[SOGGA11] B3Si (Imma), iron replacing silicon (site 1 of 2), 1 in 8 (remark: doubtful: it includes the strain energy of another functional's geometry): substitutional energy = 2.22 eV